DFT results

[ωB97X-D3(BJ)] gaseous GeCl4(NH3), name: amminetetrachlorogermanium: Hirshfeld charge on the Ge atom = 0.40 e, least positive Hirshfeld charge on one Cl atom = -0.20 e, most positive Hirshfeld charge on one Cl atom = -0.15 e, Hirshfeld charge on the ammine ligand = 0.26 e
[ωB97X-D3(BJ)] gaseous GeMeI, name: iodo(methyl)germanium: Hirshfeld charge on the Ge atom = 0.28 e, Hirshfeld charge on the methyl ligand = -0.11 e, Hirshfeld charge on the I atom = -0.16 e